Calculated properties

formula, system, theory, mean distance from B to 2 O neighbours (for the defect's B) [Å]
B1 MgO, "oxygen vacancy next to boron on the magnesium site, defect charge 0, Cs point symmetry", HSE06 at r2SCAN's lattice, 1.497